{"formula": "amorphous InGaZnO4 (cooled at 3 K/ps)", "case": "O atom (bonded to 2 In and 1 Zn; 3.59 Å from the defect) at an O vacancy (charge 0; the missing O was bonded to 2 In and 1 Zn; nearest metals In at 1.8 Å, In at 1.9 Å, Zn at 2.0 Å, Ga at 3.0 Å and Zn at 3.4 Å)", "xc": "HSE06 on r²SCAN geometries", "remark": "such values missed their lab check; a learned potential made the glass; the sign means little, as η is near 1", "nuclear quadrupole coupling constant C_Q of ¹⁷O [MHz]": 5.00}